Simulation summary

trigonal Sb3SeBr7 [P3m1]
functional: r2SCAN+rVV10
shortest Sb–Se bond length: 2.75 Å
shortest Sb–Br bond length: 2.82 Å

monoclinic BiCdCl [Cm]
functional: r2SCAN+rVV10
shortest Cd–Cl bond length: 2.59 Å
shortest Bi–Cd bond length: 2.80 Å

Ba3Zn2Ga3 [C2/m]
functional: r2SCAN
shortest Zn–Ga bond length: 2.55 Å
shortest Ba–Zn bond length: 3.33 Å
shortest Ba–Ga bond length: 3.46 Å

tetragonal K3CmF8 [I4/mmm]
functional: r2SCAN
closest curium–fluorine separation: 2.20 Å
shortest K–F bond length: 2.68 Å

trigonal Y2Pd6Sn [P-3m1]
functional: r2SCAN
shortest Pd–Sn bond length: 2.59 Å
shortest Y–Pd bond length: 2.97 Å

cubic Fr2RbHgF6 [Fm-3m]
functional: r2SCAN
shortest Hg–F bond length: 2.18 Å
shortest Rb–F bond length: 2.64 Å
shortest Fr–F bond length: 3.42 Å

Sc4PS2 [Cmcm]
functional: r2SCAN
shortest Sc–S bond length: 2.48 Å
shortest Sc–P bond length: 2.61 Å

Ba6SbI5 [C2/m]
functional: r2SCAN+rVV10
shortest Ba–Sb bond length: 3.36 Å
shortest Ba–I bond length: 3.48 Å

triclinic C24H12Cl4N4O2S8 [P-1]
functional: r2SCAN+rVV10
shortest C–S bond length: 1.72 Å

tetragonal YRuIrP2 [I-4m2]
functional: r2SCAN
minimum P–P interatomic distance: 2.29 Å
shortest Ir–P bond length: 2.37 Å
shortest Ru–P bond length: 2.37 Å
shortest Y–P bond length: 3.05 Å

tetragonal La2Pd4GaAl3 [P-4m2]
functional: r2SCAN
shortest Pd–Al bond length: 2.50 Å
shortest Pd–Ga bond length: 2.57 Å
shortest La–Ga bond length: 3.34 Å

tetragonal Na4HgI4 [I4/m]
functional: r2SCAN+rVV10
shortest Na–I bond length: 3.09 Å
shortest Na–Hg bond length: 3.47 Å

rhombohedral MnSc2HfS6 [R3]
functional: r2SCAN
shortest Hf–S bond length: 2.51 Å
shortest Mn–S bond length: 2.52 Å
shortest Sc–S bond length: 2.55 Å

NaHgCdF6 [Pc]
functional: r2SCAN
shortest Hg–F bond length: 2.07 Å
shortest Cd–F bond length: 2.19 Å
shortest Na–F bond length: 2.25 Å

RbKGeS3 [C2/m]
functional: r2SCAN+rVV10
shortest Ge–S bond length: 2.15 Å
shortest K–S bond length: 3.11 Å
shortest Rb–S bond length: 3.34 Å

rhombohedral Ti2CBr2 [R-3m]
functional: r2SCAN+rVV10
shortest Ti–C bond length: 2.18 Å
shortest Ti–Br bond length: 2.63 Å

triclinic C10H9BrO2 [P-1]
functional: r2SCAN+rVV10
shortest H–O bond length: 1.01 Å
shortest C–H bond length: 1.08 Å
shortest C–O bond length: 1.25 Å
minimum C–C interatomic distance: 1.36 Å
shortest C–Br bond length: 1.90 Å

monoclinic Pd3AgAu [C2/m]
functional: r2SCAN
shortest Pd–Ag bond length: 2.77 Å
minimum Pd–Pd interatomic distance: 2.77 Å
shortest Pd–Au bond length: 2.80 Å

AuInS2 [Ibam]
functional: r2SCAN+rVV10
shortest Au–S bond length: 2.32 Å
shortest In–S bond length: 2.50 Å

hexagonal LiLaSi [P-62m]
functional: r2SCAN
shortest Li–Si bond length: 2.80 Å
shortest La–Si bond length: 3.11 Å

orthorhombic V2MnIr3 [Cmmm]
functional: r2SCAN
shortest V–Ir bond length: 2.64 Å
shortest Mn–Ir bond length: 2.65 Å

tetragonal CrMn2AsN [I-42m]
functional: r2SCAN
shortest Mn–N bond length: 2.03 Å
shortest Cr–N bond length: 2.10 Å
shortest Mn–As bond length: 2.57 Å

orthorhombic LiCa2PaS5 [Cmc21]
functional: r2SCAN+rVV10
shortest Li–S bond length: 2.38 Å
shortest Pa–S bond length: 2.57 Å
shortest Ca–S bond length: 2.77 Å

hexagonal Sc3Pd2Zn3 [P-62m]
functional: r2SCAN
shortest Sc–Pd bond length: 2.72 Å
minimum Zn–Zn interatomic distance: 2.72 Å

monoclinic WNiPd4 [C2/c]
functional: r2SCAN
minimum Pd–Pd interatomic distance: 2.64 Å
shortest W–Pd bond length: 2.67 Å
shortest Ni–Pd bond length: 2.68 Å

cubic Na3Sc2V3O12 [Ia-3d]
functional: r2SCAN
shortest V–O bond length: 1.71 Å
shortest Sc–O bond length: 2.10 Å
shortest Na–O bond length: 2.49 Å

ZrFeGe3 [Pbcm]
functional: r2SCAN
shortest Fe–Ge bond length: 2.46 Å
minimum Ge–Ge interatomic distance: 2.66 Å
shortest Zr–Ge bond length: 2.80 Å

monoclinic Y2Mo3Ge4 [P21/c]
functional: r2SCAN
shortest Mo–Ge bond length: 2.56 Å
shortest Y–Ge bond length: 2.85 Å

monoclinic Ba3TlBr [P21/m]
functional: r2SCAN+rVV10
shortest Ba–Br bond length: 3.42 Å
shortest Ba–Tl bond length: 3.48 Å

orthorhombic Sr4Pd3Au [Pmm2]
functional: r2SCAN
minimum Pd–Pd interatomic distance: 2.82 Å
shortest Pd–Au bond length: 2.83 Å
shortest Sr–Pd bond length: 3.17 Å
shortest Sr–Au bond length: 3.22 Å

triclinic C18H14O [P-1]
functional: r2SCAN+rVV10
shortest C–H bond length: 1.08 Å
shortest C–O bond length: 1.22 Å
minimum C–C interatomic distance: 1.34 Å

monoclinic BaIn4I6 [Cm]
functional: r2SCAN+rVV10
shortest In–I bond length: 3.17 Å
shortest Ba–I bond length: 3.46 Å